Within r2SCAN+rVV10, NaCd2InS4 (#166) is found to have a volume per atom of 22.8 Å^3/atom.

Within DFT (PBE), barium manganate(V) (#166) is found to have a calculated density of 5.20 g/cm³, a ΔE vs. competing phases of -125 meV per atom and a cohesive energy (E_coh) of 5.30 eV atom⁻¹. As measured, it has a density of 5.25 g/cm³.

Within DFT (PBE), TiNbCl6 (#43) is found to have a calculated density of 2.98 g/cm³, a ΔE vs. competing phases of 98 meV per atom and a cohesive energy (E_coh) of 4.03 eV atom⁻¹.

Th5OsAs4 (#129) was studied in DFT (PBE), where its formation energy equals -1.14 eV atom⁻¹.